Calculated properties

Q: What does LAK give for hafnium zirconium tungsten nitride (Hf2ZrW3N6) [P3, trigonal]?
A: The electronic DOS in a window of about ±0.4 eV centered on the Fermi energy is 0.145 states/eV per atom.

Task: estimate the optPBE-vdW result for a neutral Se vacancy in TaPtSe2Te2 [P-3m1] (24-atom cell, from the pure elements) (remark: doubtful: it includes the strain energy of another functional's geometry).
Answer: E_f 1.6 eV

Q: What does MS-B86bl give for the (010) surface plane of indium gallium aluminum phosphide (InGa3AlP5) [Cm, monoclinic] (5.9-Å-thick slab) (remark: doubtful: it includes the strain energy of another functional's geometry)?
A: The surface formation energy is 0.8 J/m2.

Task: estimate the PBEsol result for a (001) film of Pb2O3 (about 9 Å thick, with Sn for the outermost Pb).
Answer: ionization potential 5.4 eV

Task: estimate the PBEsol result for ScZr3O [Pm-3m].
Answer: electronic DOS in a window of about ±0.4 eV centered on the Fermi energy 0.948 states/eV per atom

Q: What does PBEsol give for As12Ga13Pb2Sb3 [Cm, monoclinic] (two widely spaced dopants)?
A: The theoretical energy gap between occupied and unoccupied states is 0.000 eV.

Q: What does BEEF-vdW give for Ca5Ga2N4 [Cmce]?
A: The theoretical energy gap is 0.0 eV.

Task: estimate the r2SCAN+D4 result for Te substituting for Se in La3BiSe2 [P-3m1] (1 in 8).
Answer: electronic DOS in a window of about ±0.4 eV centered on the Fermi energy 0.497 states/eV per atom

Task: estimate the PBEsol result for Ag3CuSe8Zn2Zr2 [C2, monoclinic].
Answer: effective mass of electrons 0.68 mₑ

Task: estimate the mTASK result for a neutral Pb antisite on the Se site (PbSe) in Pb3S3SeSn [R3m, rhombohedral] (32-atom simulation cell).
Answer: net spin magnetisation per cell 2 μ_B and highest spin magnetic moment among all atomic sites 0.423 μ_B

Q: What does r2SCAN give for the (11-20) surface plane of zirconium vanadium carbide (ZrV3C4) [R-3m, rhombohedral] (6.0-Å-thick slab)?
A: The average nearest-neighbor distance ⟨dNN⟩ is 1.979 Å, the slab thickness between the outermost nuclei is 4.859 Å and the shortest interatomic distance is 1.901 Å.

Task: estimate the PBEsol+DMFT result for a neutral I antisite on the Te site (ITe) in CoITe [Pmmn, orthorhombic] (24-atom simulation cell).
Answer: maximum long-time d-shell magnetic moment in the paramagnetic phase 0.326 μ_B and maximum short-time (τ = 0) d-shell moment 1.386 μ_B